First-principles data

Co3RuNi4Si4 in Cm was studied in HSE06 (remark: doubtful: it includes the strain energy of another functional's geometry), where its E_f equals -0.53 eV atom⁻¹.